MgRhZn intermetallic [No. 139], (0 0 1) surface plane, 20.4 Å film by LDA (remark: doubtful: it includes the strain energy of another functional's geometry) => surface energy 1.0 J/m^2
PdAuBi6 intermetallic [No. 148], neutral gold monovacancy, 32-atom cell by PBEsol => density of states within about 0.4 eV of the Fermi energy 0.505 states/eV per atom
molybdenum arsenide (MoAs2) [No. 12], substitutional aluminum impurity at the molybdenum site, 1 in 12 by PBEsol => substitutional energy 1.4 eV
Rh2Pd intermetallic [No. 139], substitutional ruthenium impurity at the rhodium site, 1 in 18 by r2SCAN => density of states within about 0.4 eV of the Fermi energy 1.525 states/eV per atom